With GFN1-xTB (tight binding), we obtain for W3NbSe7Te (space group P3m1) an electronic DOS in a window of about ±0.4 eV centered on the Fermi energy of 0.360 states/eV per atom.
With HSE, we obtain for Al2FeB2 (space group P4/mbm) an electronic DOS in a window of about ±0.4 eV centered on the Fermi energy of 0.228 states/eV per atom, a spin polarization around the Fermi energy of -34.46 % and a largest on-site spin moment of 1.826 μ_B.
Calculations on a neutral Y vacancy in La3YGa4 (space group P4/mmm) (32-atom cell) with r2SCAN+SOC yield an electronic DOS in a window of about ±0.4 eV centered on the Fermi energy of 0.642 states/eV per atom.
With HSE, we obtain for Al3GaZn4La2 (space group P-4m2) an electronic DOS in a window of about ±0.4 eV centered on the Fermi energy of 0.245 states/eV per atom.
With OFR2, we obtain for the point defect Rh_{Pt}× in PtRhMo (space group I4mm) (supercell of 27 atoms) an electronic DOS in a window of about ±0.4 eV centered on the Fermi energy of 0.782 states/eV per atom.
With AM05, we obtain for Hf7C2N5 (space group I4/mmm) an electronic DOS in a window of about ±0.4 eV centered on the Fermi energy of 0.246 states/eV per atom.
With HSE, we obtain for the point defect Al_{i}× in Al3Ir2La (space group P6/mmm) (supercell of 36 atoms) an electronic DOS in a window of about ±0.4 eV centered on the Fermi energy of 0.362 states/eV per atom.
With HSE, we obtain for the point defect Zn_{Ag} in Ag3AsO4 (space group P-43n) (1 in every 12 substituted) an electronic DOS in a window of about ±0.4 eV centered on the Fermi energy of 0.049 states/eV per atom.
With v2-sregTM, we obtain for the point defect V_{Al}× (next to 6 Al, 3 Cu and 3 Nb) in Al8Cu2MoNb (space group P312) (supercell of 36 atoms) an electronic DOS in a window of about ±0.4 eV centered on the Fermi energy of 0.506 states/eV per atom.
Calculations on a neutral Ga vacancy (site 1 of 3) in HfFe6Ga6 (space group Immm) (26-atom cell) with r²SCAN yield an electronic DOS in a window of about ±0.4 eV centered on the Fermi energy of 0.489 states/eV per atom, a spin polarization around the Fermi energy of -13.41 %, a total spin magnetic moment of the cell of 26.48 μ_B and a largest on-site spin moment of 2.510 μ_B.
With r2SCAN+SOC, we obtain for Zn2Pd8Se (space group P4/mmm) an electronic DOS in a window of about ±0.4 eV centered on the Fermi energy of 0.628 states/eV per atom.
Calculations on Ag4Pd3 (space group Immm) with WC yield an electronic DOS in a window of about ±0.4 eV centered on the Fermi energy of 0.450 states/eV per atom.
With v2-sregTM, we obtain for GaPd12Mg3 (space group P4/mmm) an electronic DOS in a window of about ±0.4 eV centered on the Fermi energy of 0.826 states/eV per atom.
With r²SCAN, we obtain for Ru6NbTi5 (space group Immm) an electronic DOS in a window of about ±0.4 eV centered on the Fermi energy of 0.402 states/eV per atom.
With r²SCAN, we obtain for chromium-site vanadium (site 1 of 2) in CrMoC2 (space group P-3m1) (1 in every 8 substituted) an electronic DOS in a window of about ±0.4 eV centered on the Fermi energy of 0.501 states/eV per atom.
Calculations on the point defect Sb_{Au}× in InAuSb (space group F-43m) (supercell of 48 atoms) with HSE yield an electronic DOS in a window of about ±0.4 eV centered on the Fermi energy of 0.426 states/eV per atom.
With HISS, we obtain for AlB2-type MgB2 (space group P6/mmm) an electronic DOS in a window of about ±0.4 eV centered on the Fermi energy of 0.150 states/eV per atom.
Calculations on the point defect Ge_{Al}× in Al3PtHf3Ge2 (space group P31m) (supercell of 27 atoms) with HSE yield an electronic DOS in a window of about ±0.4 eV centered on the Fermi energy of 0.424 states/eV per atom.
Calculations on Hf2CSi (space group P63/mmc) with HSE yield an electronic DOS in a window of about ±0.4 eV centered on the Fermi energy of 0.293 states/eV per atom.
With r2SCAN+D3(BJ), we obtain for S substituting for Te (site 5 of 7) in HfZr3SeTe7 (space group Pm) (1 in 14) an electronic DOS in a window of about ±0.4 eV centered on the Fermi energy of 0.196 states/eV per atom.
Calculations on the point defect V_{Pd}× (site 2 of 4) in Al2Pd9Ti (space group P4/mmm) (supercell of 48 atoms) with MGGAC yield an electronic DOS in a window of about ±0.4 eV centered on the Fermi energy of 0.490 states/eV per atom.
Calculations on the point defect S_{i}× in MoWNbS6 (space group P3m1) (supercell of 36 atoms) with rVV10 (remark: doubtful: the cell, or its vacuum, may be too small for this result) yield an electronic DOS in a window of about ±0.4 eV centered on the Fermi energy of 0.328 states/eV per atom.
With SOGGA, we obtain for Ti7ZrC4 (space group Pm) an electronic DOS in a window of about ±0.4 eV centered on the Fermi energy of 0.641 states/eV per atom.
With GGA-PBEsol, we obtain for Chevrel-phase Mo6SrSe8 (remark: doubtful: the average over energy may be far from the value at the Fermi level itself, and can even change the other way) an electronic DOS in a window of about ±0.4 eV centered on the Fermi energy of 0.430 states/eV per atom.